Compound	Space group	Functional	Mass per unit volume [g/cm^3]	Decomposition energy (negative if stable) [meV atom⁻¹]	Crystal binding energy relative to isolated atoms [eV/atom]
YBeO<sub>2</sub>F	Cmcm	r²SCAN	4.26	198	6.41
LiLaS2	P3m1	r2SCAN+rVV10	3.46	87	5.07